We ran LAK on r2SCAN geometries on an O atom (bonded to 2 In and 1 Ga; 3.72 Å from the defect) at an O vacancy (charge +2; the missing O was bonded to 2 Ga and 1 Zn; nearest metals Ga at 1.7 Å, Ga at 2.3 Å, Zn at 2.5 Å, Ga at 3.4 Å and Zn at 3.7 Å) in amorphous In-Ga-Zn oxide (In:Ga:Zn = 2:3:1) (remark: such values missed their lab check; a learned potential made the glass; includes a lasting rearrangement of the glass) and found that its oxygen-17 quadrupolar coupling C_Q is 4.45 MHz. When Fe on N's site in W2N (I41/amd) is calculated with r²SCAN, the Fe Bader charge is -0.77 e, the μ(Fe) is 0 Bohr magnetons, the trace of the relaxation volume tensor is 11.1 Å³ and the minimum Fe-W distance is 2.15 Å. We ran harmonic transition-state theory on r2SCAN+rVV10//rev-vdW-DF2 on CH3C* → CH3* + C* on Ir(100) (remark: the same calculation in rev-vdW-DF2 missed its lab check on barriers) and found that its log10 kf(200 °C) in s⁻¹ is -2.5, its log10 kf(300 °C) in s⁻¹ is 0.2, its log10 kf(400 °C) in s⁻¹ is 2.1 and its log10 of the backward rate constant in site⁻¹ s⁻¹ at 300 °C and unit coverages is 2.3. When gaseous Ge(NH2) (name: amidogermanium) is calculated with G0W0@ωB97X-D3(BJ)//ωB97X-D3(BJ) (remark: not checked against measurements), the binding energy of occupied level 7, counted from the highest, with levels of like energy grouped is 16.9 eV and the binding energy of occupied level 8, counted from the highest, with levels of like energy grouped is 26.5 eV. We ran r²SCAN on Cu substituting for Ga at an undissociated screw dislocation in gallium arsenide (GaAs) (No. 216) (Burgers vector 1/2⟨110⟩, line along ⟨110⟩, core structure: glide set, reconstructed with a double period, one defect per 16.0 Å of line) (remark: this method missed its lab check in Si) and found that its defect–dislocation interaction energy at EF = Eg/2 above the VBM, attraction counted as positive, charge 0 at the core and -2 in bulk is 0.56 eV, its defect–dislocation binding energy for q = 0, positive for attraction is 1.00 eV, its defect–dislocation binding energy for q = -1, positive for attraction is 0.66 eV and its defect–dislocation binding energy for q = -2, positive for attraction is 0.42 eV. We ran ωB97X-D3(BJ) on the MoH(O)2Cl + AlH3 → MoH2(O)2 + AlH2Cl ligand-exchange transition state in the gas phase (elementary reaction 1 of 2 in the spin-singlet route) and found that its imaginary frequency ν‡ (absolute value) is 310 1/cm, its bond length d_Mo–Al of the additional bond between the two reacting species is 2.76 Å, its bond order (Mayer) of the additional Mo···Al bonding interaction between the reactants is 0.24, its bond length d_O–Al of the additional bond between the two reacting species is 1.86 Å, its bond order (Mayer) of the additional O···Al bonding interaction between the reactants is 0.72 and its sum of Hirshfeld charges on the atoms of the first reactant is -0.09 e. We ran r²SCAN on an O vacancy with added 2 F near the interface of monoclinic HfO2(001) on amorphous SiO2 (2.0 Å into the amorphous SiO2 from interface 1) (remark: one site in one model; shallow levels aren't counted) and found that its stable charge across the gap of monoclinic HfO2 is 0.00 e. We ran r2SCAN+rVV10 on an m-ZrO2 (111) slab in vacuum (P21/c, 6 cation layers) (1 Zr of the second cation layer replaced by Sr, with 1 O vacancy, per 49 Å² cell, no adsorbates) (remark: this method missed its lab check; includes a lasting rearrangement of the host) and found that its dopant segregation energy referenced to the mid-film site, negative when segregation is favored is -1.122 eV per Sr. When a Ga atom (bonded to 4 O at 1.83 to 1.87 Å) in amorphous In-Ga-O with In:Ga = 2:1 (pristine, quenched model 8) is calculated with HSE06 on r2SCAN geometries (remark: such values missed their lab check; a learned potential made the glass), the nuclear quadrupole coupling constant C_Q of ⁷¹Ga is 15.2 MHz. We ran r²SCAN on HfO2 in the tetragonal P42/nmc structure with Ca replacing 6.25% of the cations, charge-balanced by vacancies on 3.12% of the O sites (polar-phase (111) in-plane lattice, ε∥ = -2%, this phase in its lowest-energy epitaxial orientation, single quasirandom Hf30Ca2O62 supercell) (remark: the same calculation in r2SCAN+rVV10 missed its lab check; the tetragonal cell is distorted, and is tetragonal only on average) and found that its energy referenced to the polar Pca21 film is -36.4 meV per formula unit. When interface diffusion of Al along the Cu(111)‖3C-SiC(111) coincidence interface (Si-terminated 3C-SiC) (13:9 supercell match, relative rotation 13.9°, with the strain (-1.4% and -1.4%) applied to SiC) is calculated with RPBE (remark: the same calculation in r2SCAN missed its lab check; an idealized interface), the activation energy Q for diffusion parallel to [-101], incl. any defect formation is 1.52 eV, the activation energy Q for diffusion parallel to [1-21], incl. any defect formation is 1.52 eV, the change in diffusion activation energy from bulk to boundary (direction of lowest activation energy) is -0.11 eV and the lowest grain-boundary diffusion activation energy relative to bulk, including the segregation energy is -0.11 eV. We ran r2SCAN + transition-state theory on H_i defect in amorphous In-Ga-Zn oxide, cation ratio In:Ga:Zn = 1:3:6 (sample #4, 154 atoms) (remark: a learned potential made the glass; the activation energy is too high, to judge by measurements) and found that its lg(D / cm² s⁻¹) at 100 °C for q = +1 is -13.8. When interstitial K in α-quartz SiO2 (P3221) (charge 0, spin 1/2, about C1 symmetry, nucleus: K with 7 O at 2.40 to 2.76 Å, part of the defect, 2.93 Å from the atom with the most spin) is calculated with HSE (remark: this charge is never the stable one; the isotropic part lacks core polarization), the ³⁹K hyperfine coupling, principal component smallest in absolute value is 2.48 MHz, the ³⁹K Ayy (principal hyperfine value intermediate in magnitude) is 2.50 MHz and the largest-magnitude principal value of the ³⁹K hyperfine tensor is 2.82 MHz. When the etch step (*Ge)3Ge(CH3) + HCl(g) → (*Ge)2GeCl(CH3) + *GeH (HCl breaking the Ge-Ge back bond) on (111) surface of germanium with one H atop every top-layer Ge atom (1.25 nm² surface cell) is calculated with r2SCAN+rVV10 (remark: this method missed its lab check on barriers; a lower path may exist), the intrinsic activation energy (relative to the adsorbed reactant) is 1.74 eV, the transition-state energy relative to the separated reactants is 1.59 eV, the reverse barrier is 1.15 eV and the largest cumulative energy rise between any state and a later one on the reaction pathway is 1.74 eV. We ran HSE on the Mg_Si-Ti_Si associate in 4H-silicon carbide (No. 186) (most favourable atomic arrangement for each defect charge) (remark: not checked against measurements) and found that its trace of the relaxation volume tensor for q = -2, EF at the VBM is 13.3 Å³, its ΔV_rel (q = -2, EF = EC) is 12.5 Å³, its ∂E^f/∂ε_biax, (001) plane, tensile ε > 0, q = -2, EF = VBM is -300 meV/%, its minimum ∂E_form/∂ε over orientations, uniaxial tension along [100] with lateral relaxation, charge state -2, Fermi level at Ev is -136 meV/% and its strain coefficient of the formation energy (tension positive) for uniaxial loading along [100] with free lateral relaxation, most positive over orientations, charge -2, Fermi level at EV is -86 meV/%. When the aqueous cleavage of the Si-Si bond of SiHF-Si on an edge of a ten-atom cage cut from silicon and capped with H, as on a (100) face (a cluster model of silicon) by water (helped by H3PO4) (3 further explicit waters, etchant at 1 mol/L, associative path) is calculated with ωB97M-V/SMD//B3LYP-D4 (remark: this method missed its lab check), the electronic energy of the product complex relative to the isolated reactants is -108.3 kJ mol⁻¹.